Computed values

crystal & space group & case & theory & remark & result \\
\hline
ordered Hg$_{0.5}$Zn$_{0.5}$S$_{0.5}$Se$_{0.5}$ & P3m1, trigonal & +2% equibiaxial strain in (0001) & PET-MAD-S 1.6+D3(BJ) (machine-learned potential) & - & energy relative to the unstrained structure 5.394 meV/atom; mean in-plane stress (negative in compression) 1.761 GPa \\
ordered CdS$_{0.75}$Te$_{0.25}$ & Cm, monoclinic & uniaxial [100] strain of -1% & Stillinger-Weber (force field) & - & energy relative to the unstrained structure 0.740 meV/atom; longitudinal stress in uniaxial tension (+) or compression (−) -0.908 GPa \\
Al5AsSb4 & R3m & +1% uniaxial strain along [1-100] & DFT-LDA & - & energy relative to the unstrained structure 0.682 meV/atom; longitudinal stress in uniaxial tension (+) or compression (−) 0.828 GPa \\
Sr2AlNbO6 & I4/m & +2.4% uniaxial strain along [110], other dimensions held & GGA-PBEsol & - & energy relative to the unstrained structure 5.918 meV/atom; longitudinal stress in uniaxial tension (+) or compression (−) 6.482 GPa \\
IrSnTe & P2$_1$/c, monoclinic & -4.5% equibiaxial strain in (001) & GGA-PBEsol & doubtful: two programs disagree under PBEsol & energy relative to the unstrained structure 80.29 meV/atom \\
indium niobate & Pnc2, orthorhombic & -1.2% equibiaxial strain in (001) & r²SCAN & - & energy relative to the unstrained structure 3.239 meV/atom; mean in-plane stress (negative in compression) -3.565 GPa \\
ordered InSe$_{0.5}$S$_{0.5}$ & Cm, monoclinic & uniaxial [010] strain of -1% & rev-vdW-DF2 & - & energy relative to the unstrained structure 0.428 meV/atom; longitudinal stress in uniaxial tension (+) or compression (−) -0.536 GPa \\
Cu$_3$Sn & P6$_3$/mmc, hexagonal & strained +0.75% in shear between [1$\bar{1}$00] and [11$\bar{2}$0] & PET-OMAD-S (machine-learned potential) & - & energy relative to the unstrained structure -0.013 meV/atom; shear stress 0.041 GPa \\
scandium dioxide & C2/m, monoclinic & +3% strain along the [100] axis, no transverse cell relaxation & optB88-vdW & - & energy relative to the unstrained structure 9.311 meV/atom; longitudinal stress in uniaxial tension (+) or compression (−) 9.666 GPa \\
cadmium selenide & P4$_2$/mnm, tetragonal & strained +3.6% in shear between [110] and [001] & WC & - & energy relative to the unstrained structure 1.099 meV/atom; shear stress 0.331 GPa \\
TaCrC & P3m1, trigonal & +1.5% equibiaxial strain in (11$\bar{2}$0) & PET-OMat-S (machine-learned potential) & - & energy relative to the unstrained structure 7.593 meV/atom; mean in-plane stress (negative in compression) 6.496 GPa \\
Ge5SnS5Te & P3m1 & -3.6% biaxial strain in the (0001) plane, other dimensions held & r2SCAN+rVV10 & doubtful: it relaxed to a cell whose proportions differ from the given one's by over 8% & energy relative to the unstrained structure 9.477 meV/atom; mean in-plane stress (negative in compression) -2.480 GPa \\